First-principles data

| formula | space group | system | method | remark | result |
|---|---|---|---|---|---|
| CuAlSnSe4 | Imma, no. 74 | - | r2SCAN meta-GGA | - | unit-cell edge length a 7.559 Å; length of lattice vector b 7.682 Å; unit-cell edge length c 10.76 Å; density ρ 5.582 g cm⁻³; ⟨dNN⟩ 2.488 Å |
| Ga3Cu3SeS5 | P31m, no. 157 | - | DFT (PBEsol) | - | calculated electronic band gap 0.0 eV |
| Co2Al3 | I4/mmm, no. 139 | - | DFT (PBEsol) | - | lowest zone-center optical phonon frequency (negative if imaginary) 179.6 cm⁻¹ |
| Pb3ZrTiSnO9 | Cm, no. 8 | -1.5% equibiaxial strain in (010), other strain components zero | r2SCAN meta-GGA | - | hole conductivity effective mass (directional harmonic mean) 0.673 m₀; strain energy 6.149 meV atom⁻¹; mean in-plane stress σ∥ (positive = tensile) -4.579 GPa |
| MgZnSSe | P2/m | - | DFT (PBEsol) | - | N(E) within ~0.2 eV of EF 0.176 states/eV per atom |
| Mo2CrMn3 | R-3m, no. 166 | - | PET-OMat-S (machine-learned potential) | - | lowest zone-center optical phonon frequency (negative if imaginary) 129.0 cm⁻¹ |
| PrNiSi | P4/nmm, no. 129 | - | r2SCAN meta-GGA | - | E_form -0.8 eV/atom |
| PtVMoS6 | Cm, no. 8 | - | OFR2 | doubtful: it includes the strain energy of another functional's geometry | E_form -0.7 eV/atom |
| K2SI3Br3 | Fmm2, no. 42 | (001)-plane biaxial strain: +2.4% | r2SCAN meta-GGA | doubtful | hole conductivity effective mass (directional harmonic mean) 0.840 m₀ |
| Ca6CrSO7 | F-43m | - | r2SCAN meta-GGA | - | E_form -2.7 eV/atom |
| C18H16N2O4 | P-1, no. 2 | under 1.5 GPa | HSE06+D3(BJ) | - | calculated minimum vertical band gap 3.465 eV; hole conductivity effective mass (directional harmonic mean) 3.060 m₀ |
| Ga5AlN3As3 | P3m1, no. 156 | - | DFT (PBEsol) | - | N(E) within ~0.4 eV of EF 0.098 states/eV per atom |
| GaY3N4 | Imm2, no. 44 | - | HSE06 hybrid DFT | - | volume 16 Å^3/atom |
| Ag2ZnF4 | I4/mmm, no. 139 | - | HSE06 hybrid DFT | - | calculated minimum vertical band gap 3.451 eV; hole conductivity effective mass (directional harmonic mean) 2.265 m₀ |
| TiMo4Ru | C2/m, no. 12 | - | r2SCAN meta-GGA | - | volume 15 Å^3/atom |
| CoO | F-43m | spins up-up-down-down | r2SCAN meta-GGA | - | magnetization M 0.0 μB/atom |
| Ga4Al3Sb4As3 | Imm2, no. 44 | - | DFT (PBEsol) | - | volume 26 Å^3/atom |
| UFe2Ge2 | I4/mmm, no. 139 | uniaxially strained by +2% along [001] | DFT-LDA | - | N(E) within ~0.2 eV of EF 1.567 states/eV per atom; electron spin polarization in an energy window around EF 48.55 %; maximum local spin moment 1.185 μ_B |
| LiZr4In | Cmmm, no. 65 | - | HSE12s+SOC | - | calculated electronic band gap 0.0 eV |
| Ba2Pt4In3Ga | P-4m2, no. 115 | - | DFT (PBEsol) | - | volume 23 Å^3/atom |
| Sc4InN5 | I4/m | - | LAK | doubtful: it includes the strain energy of another functional's geometry | E_form -1.7 eV/atom |
| Mn2CoIn | F-43m, no. 216 | (001)-plane biaxial strain: +2.4% | PET-OMat-S (machine-learned potential) | - | strain energy 2.731 meV atom⁻¹; mean in-plane stress σ∥ (positive = tensile) 1.925 GPa |
| Cr8Al | I4/mmm | -1% uniaxial strain along [001] | BEEF-vdW | - | N(E) within ~0.2 eV of EF 0.719 states/eV per atom |
| Mg2HgZnS4 | P3m1, no. 156 | - | DFT-LDA | - | CBM effective mass 0.16 m₀ |
| Pb3SnS4 | C2/c, no. 15 | - | AM05 | doubtful: it includes the strain energy of another functional's geometry | E_form -0.5 eV/atom |
| WHfS2Te2 | P-3m1, no. 164 | - | mBEEF | - | N(E) within ~0.4 eV of EF 0.450 states/eV per atom |
| PuTe | Pm-3m | - | DFT (PBEsol) | - | E_form -1.2 eV/atom |
| HfMn3Ga8 | P3m1, no. 156 | under 6 GPa | r2SCAN meta-GGA | - | R at 589 nm 63.04 %; refractive index n (λ = 589 nm) 3.600; 589 nm extinction coefficient 4.219; refractive index n (λ = 193 nm) 1.006; 193 nm extinction coefficient 2.767 |
| HfTi2PdNi3P4 | Pm, no. 6 | under 8 GPa | optB88-vdW | - | N(E) within ~0.4 eV of EF 0.366 states/eV per atom |
| Ga2Al3BAs6 | Cm, no. 8 | (010)-plane biaxial strain: -1.2% | HSE06 hybrid DFT | - | calculated minimum vertical band gap 1.275 eV |
| Ti2RhCu3Al2 | P3m1, no. 156 | - | PET-OMat-S (machine-learned potential) | without LO-TO splitting | highest-frequency Γ mode without LO–TO splitting 353 cm⁻¹ |
| IBr3 | P-1, no. 2 | under 1 GPa | r²SCAN+rVV10 | - | calculated minimum vertical band gap 1.342 eV |